C3H15Cl3MnNO3P (No. 4)
functional: r2SCAN+rVV10
average Bader volume per N atom: 12.4 Å³
average Bader volume per H atom: 4.2 Å³
average Bader volume per Mn atom: 10.7 Å³
average Bader volume per C atom: 12.1 Å³
average Bader volume per P atom: 4.9 Å³
average Bader volume per O atom: 17.2 Å³

CeCoSi (P4/nmm)
functional: DFT (r2SCAN)
average Bader volume per Ce atom: 23.2 Å³
average Bader volume per Co atom: 13.3 Å³
average Bader volume per Si atom: 19.2 Å³

Sc3Br7Cl (No. 8)
functional: r2SCAN+rVV10
average Bader volume per Sc atom: 10.7 Å³
average Bader volume per Br atom: 35.4 Å³
average Bader volume per Cl atom: 29.6 Å³

Zn11CuHf (No. 12)
functional: DFT (r2SCAN)
average Bader volume per Hf atom: 16.3 Å³
average Bader volume per Cu atom: 13.0 Å³
average Bader volume per Zn atom: 14.1 Å³

Rh5NbZr6 (No. 71)
functional: DFT (r2SCAN)
average Bader volume per Zr atom: 14.0 Å³
average Bader volume per Nb atom: 20.0 Å³
average Bader volume per Rh atom: 22.2 Å³

Zn9Cu2Zr3 (No. 71)
functional: DFT (r2SCAN)
average Bader volume per Zr atom: 15.5 Å³
average Bader volume per Cu atom: 14.3 Å³
average Bader volume per Zn atom: 15.6 Å³

RhTlNa2Cl6 (No. 146)
functional: r2SCAN+rVV10
average Bader volume per Na atom: 9.3 Å³
average Bader volume per Tl atom: 31.2 Å³
average Bader volume per Rh atom: 13.4 Å³
average Bader volume per Cl atom: 30.9 Å³

Au2Ag5Pd (No. 8)
functional: DFT (r2SCAN)
average Bader volume per Pd atom: 17.0 Å³
average Bader volume per Ag atom: 16.1 Å³
average Bader volume per Au atom: 19.3 Å³

Ga4Au4Rb (No. 87)
functional: DFT (r2SCAN)
average Bader volume per Rb atom: 27.0 Å³
average Bader volume per Au atom: 27.0 Å³
average Bader volume per Ga atom: 14.8 Å³

Ni2Y3Ge3 (No. 63)
functional: DFT (r2SCAN)
average Bader volume per Y atom: 15.7 Å³
average Bader volume per Ni atom: 17.2 Å³
average Bader volume per Ge atom: 23.5 Å³

RhLi4F7 (No. 216)
functional: DFT (r2SCAN)
average Bader volume per Li atom: 2.9 Å³
average Bader volume per Rh atom: 12.1 Å³
average Bader volume per F atom: 15.9 Å³

CdI2-type vanadium diiodide
functional: r2SCAN+U+rVV10
average Bader volume per V atom: 13.3 Å³
average Bader volume per I atom: 42.2 Å³